{"formula": "orthorhombic GeS2", "sg": "Pna2_1, no. 33", "case": "in the SiS2 lattice", "xc": "DFT-LDA", "calculated min. direct gap [eV]": 1.909}
{"formula": "orthorhombic MgSc2Pt2", "sg": "Immm, no. 71", "xc": "PBEsol+SOC", "DOS within ~0.2 eV of E_F [states/eV per atom]": 0.750}
{"formula": "trigonal TaMo3Se7Te", "sg": "P3m1, no. 156", "case": "3 GPa", "xc": "rVV10", "remark": "without LO-TO splitting", "maximum zone-center phonon frequency (no LO-TO splitting) [1/cm]": 325}
{"formula": "triclinic In4Ga2AsP3Sb2", "sg": "P1, no. 1", "xc": "HSE", "atomic volume [Å³ per atom]": 27}
{"formula": "orthorhombic Sn2Pb3Si3", "sg": "Cmm2, no. 35", "case": "(001) biaxial strain, ε = +0.5%", "xc": "r2SCAN+rVV10", "DOS within ~0.2 eV of E_F [states/eV per atom]": 0.121}
{"formula": "orthorhombic VRuPtAu", "sg": "Pmmm, no. 47", "case": "(100) biaxial strain, ε = +3%", "xc": "MACE-MPA-0 (machine-learned potential)", "atomic volume [Å³ per atom]": 15}
{"formula": "hexagonal Al3GaN4", "sg": "P6_3mc, no. 186", "xc": "r2SCAN+rVV10", "remark": "doubtful: it includes the strain energy of another functional's geometry", "mixing enthalpy with respect to P63mc AlN and P63mc GaN [meV/atom]": 2.515}
{"formula": "tetragonal TiSnO4", "sg": "I-4m2, no. 119", "case": "(001) biaxial strain, ε = +1.5%", "xc": "mBEEF", "calculated min. direct gap [eV]": 3.085}
{"formula": "tetragonal In2Al3P5", "sg": "I-4m2, no. 119", "case": "1 GPa", "xc": "r²SCAN", "frequency of the lowest Γ-point optical mode (negative values denote imaginary frequencies) [1/cm]": 61.66}
{"formula": "tetragonal NaLi3Te2", "sg": "P-4m2, no. 115", "xc": "PET-MAD-S 1.6+D3(BJ) (machine-learned potential)", "frequency of the lowest Γ-point optical mode (negative values denote imaginary frequencies) [1/cm]": 68.75, "orientation-averaged phonon thermal conductivity at 300 K [W m⁻¹ K⁻¹]": 3.088, "lattice thermal conductivity κ_⊥ (normal to c) at 300 K [W m⁻¹ K⁻¹]": 3.266, "κ_L,c(300 K) [W m⁻¹ K⁻¹]": 2.732, "orientation-averaged phonon thermal conductivity at 300 K for isotopically pure material [W m⁻¹ K⁻¹]": 3.154}
{"formula": "Ba2SrH3O3Br3", "sg": "R3", "xc": "r2SCAN+D3(BJ)", "calculated min. direct gap [eV]": 4.863}
{"formula": "rhombohedral Sc2SeS", "sg": "R3m, no. 160", "xc": "PET-OMat-S (machine-learned potential)", "atomic volume [Å³ per atom]": 19}
{"formula": "trigonal Hf2S3Te", "sg": "P3m1, no. 156", "xc": "rVV10", "enthalpy of formation [eV per atom]": -1.4}
{"formula": "In4RhCu", "sg": "I422", "xc": "MACE-MPA-0 (machine-learned potential)", "Hill-averaged shear modulus G_H [GPa]": 30.63, "polycrystalline Young's modulus (Hill) [GPa]": 80.81, "C11 [GPa]": 119.3, "C12 [GPa]": 69.36, "C13 [GPa]": 49.04, "C33 [GPa]": 103.0}
{"formula": "orthorhombic BaCaZnP2", "sg": "Cmc2_1, no. 36", "xc": "GGA-PBEsol", "hole eff. mass (directional harmonic avg.) [m_0]": 0.602, "Hill-averaged shear modulus G_H [GPa]": 33.38, "polycrystalline Young's modulus (Hill) [GPa]": 82.82, "Poisson's ratio (Hill)": 0.241, "speed of sound (longitudinal, polycrystalline) [km s⁻¹]": 4.810}
{"formula": "Rb3AgMg4Sb4", "sg": "I4mm", "xc": "HSE", "electron effective mass m* [m_0]": 0.22}
{"formula": "rhombohedral Rb4SeTe", "sg": "R-3m, no. 166", "xc": "GGA-PBEsol", "enthalpy of formation [eV per atom]": -1.0}
{"formula": "ZrHfGe2O8", "sg": "Immm", "case": "at 5 GPa", "xc": "r²SCAN", "lattice constant a [angstrom]": 6.078, "unit cell dimension b [angstrom]": 6.462, "length of lattice vector c [angstrom]": 6.604, "D_calc [g/cc]": 6.952, "average nearest-neighbour interatomic distance [angstrom]": 1.919, "mean distance between the hafnium site and the 6 closest atoms [angstrom]": 2.055}
{"formula": "cubic CaAgCu4", "sg": "F-43m, no. 216", "xc": "r²SCAN", "atomic volume [Å³ per atom]": 15}
{"formula": "triclinic Cu2Al2S2TeSe", "sg": "P1, no. 1", "xc": "r²SCAN", "static dielectric constant ε_0": 9}
{"formula": "Zn3Al5", "sg": "Cmmm", "xc": "SCAN", "enthalpy of formation [eV per atom]": 0.0}
{"formula": "triclinic Sn4Si3GeSe12", "sg": "P1, no. 1", "xc": "HSE", "calculated band gap E_g [eV]": 1.8}
{"formula": "rhombohedral LaAlO3", "sg": "R-3c, no. 167", "xc": "HISS", "calculated min. direct gap [eV]": 6.155, "experiment": "band gap 5.6 eV (perovskite)"}
{"formula": "tetragonal Cd2SSe", "sg": "I-42d, no. 122", "xc": "GW (G0W0@r2SCAN)", "calculated min. direct gap [eV]": 1.834}